## PbGeSi₃ (space group #160), at the lattice parameters of SnGeSi₃
vdW-DF3-opt1 results
theoretical band-gap energy: 0.00 eV